According to OFR2, Mg₃TeSe₂ (space group Immm) (+1% biaxial strain parallel to (010)) has a hole mass (harmonic mean over directions) of 0.522 m_e, an energy relative to the unstrained cell of 1.570 meV/atom and a mean in-plane stress, positive in tension of 1.238 GPa.
At the r²SCAN level, Ta₂W₃N₅ (space group Amm2) (+2% biaxial strain parallel to (001)) shows a density of states within about 0.2 eV of the Fermi level of 0.417 states/eV per atom, an energy relative to the unstrained cell of 19.76 meV/atom and a mean in-plane stress, positive in tension of 14.59 GPa.
According to HSE06, MgNa₂SnS₄ (space group P4̄2m) has a volume of 26 Å³/atom.
At the r²SCAN level, NaAl₂S₃I (space group Cm) shows a calculated band gap of 2.9 eV.
According to r2SCAN+rVV10, FePtPdCu (space group F4̄3m) has a net moment of 1.0 μB/atom.
According to HSE06, Ni₂V₂Se₃S₃ (space group Pm) has a calculated band gap of 0.0 eV.
According to PET-OMat-S (machine-learned potential), Fe₂In (space group P3̄m1) (using the Fe₂Al cell parameters) has a bulk modulus of 309 GPa.
At the HSE06+D3 level, NbSeBr2 (space group C2) shows a calculated band gap of 1.7 eV.
According to PBEsol, Y₄Hf₃ (space group I4/mmm) has a volume of 26 Å³/atom.
At the PBEsol level, Ni₄Pt₄Cu (space group I4/mmm) (+3% biaxial strain parallel to (110)) shows a calculated band gap of 0.0 eV.
At the LAK level, Cu2C2N2TeSe (space group P3m1) (remark: doubtful: it includes the strain energy of another functional's geometry) shows an energy of formation of 0.2 eV/atom.
At the LDA level, K2HgSiSe4 (space group I-42m) (on the lattice of K2HgGeSe4) shows a hole mass (harmonic mean over directions) of 0.972 m_e.
According to HSE06, SrAu₄Sb₄ (space group I4/m) has a calculated band gap of 0.0 eV.
According to PBEsol, Al2Te3 (space group Imm2) has an elastic Debye temperature of 198.2 K.
At the SCAN+rVV10 level, CaTiIrAl (space group P4/nmm) shows a volume of 17 Å³/atom.
At the PBEsol level, Ga₅AlN₂Sb₄ (space group P3m1) shows a density of states within about 0.4 eV of the Fermi level of 0.164 states/eV per atom.
According to rVV10, α-CF₄ (at 3 GPa) (remark: doubtful) has a hole mass (harmonic mean over directions) of 5.901 m_e.
At the r2SCAN+D3(BJ) level, C₆H₄F₈N₂O₆ (space group P1̄) (at 0.5 GPa) shows a calculated smallest direct gap of 4.857 eV.
At the HSE06+D3 level, C₄Br₄S₃ (space group P1̄) (-0.75% biaxial strain parallel to (010)) (remark: doubtful) shows a mean electron mass of 1.81 m_e.
According to HISS, PbF2 (space group P4/nmm) has a calculated smallest direct gap of 5.910 eV. Experimentally, PbF2 (cubic, Fm-3m) has a band gap of 5.0 eV.
According to optB86b-vdW, V₇Co (space group Im3̄m) has a density of states within about 0.2 eV of the Fermi level of 1.307 states/eV per atom.
According to OFR2, Zr₃Fe₈Zn (space group R3m) (treated as non-magnetic) has a density of states within about 0.4 eV of the Fermi level of 1.622 states/eV per atom.
According to PBEsol, BaSrZr₂O₆ (space group Amm2) has a density of 5.808 g/cm³, a mean distance to the nearest neighbour of 2.208 Å, a lattice constant a of 8.309 Å, a lattice constant b of 5.878 Å, a lattice constant c of 5.894 Å and a mean distance from the Sr site to its first shell of neighbours of 2.695 Å.
According to PET-OMat-S (machine-learned potential), pyrite-type PdSe₂ (under +1.8% shear between [110] and [001]) has an energy relative to the unstrained cell of 0.340 meV/atom and a shear stress of 0.317 GPa.
At the PBEsol+DMFT level, WCo₅ (space group Cmmm) (+1.2% biaxial strain parallel to (001)) shows a largest lasting moment of a d shell in the paramagnet of 0.434 μB, a largest instantaneous moment of a d shell of 1.513 μB and a mass enhancement of the quasiparticles of 1.675.
According to r2SCAN+D3(BJ), TlGaSTe (space group P3m1) has a volume of 29 Å³/atom.
At the PBEsol level, CaTiSeO₆ (space group P3̄1m) shows an energy of formation of -1.9 eV/atom.
At the PBEsol level, anti-ThCr2Si2-type Dy₂BiO₂ (at 2.5 GPa) shows a net moment of 2.0 μB/atom.
According to rMGGAC, face-centered cubic Ar (at 8 GPa) has a mean electron mass of 0.47 m_e. In experiments on Ar (solid, Fm-3m) at ambient pressure, the electron mass is 0.5 m_e (from Wannier series of Xe impurity, impurity exciton spectra).
At the HSE06 level, PbPtO₄ (space group I4₁md) shows a calculated smallest direct gap of 2.097 eV.
At the HSE06 level, normal spinel MgAl₂O₄ (-1.5% biaxial strain parallel to (110)) shows a calculated band gap of 7.3 eV.
According to SevenNet-l3i5 (machine-learned potential), HfCoNiSi2 (space group Cccm) has an energy of formation of -0.8 eV/atom.